DFT results

According to TASK, ScIn2AlN4 [C2/m, no. 12] has a calculated smallest valence-to-conduction band gap at the same k-point of 2.894 eV.
According to PBEsol, B2PN [R3m] has a bulk modulus B of 222 GPa.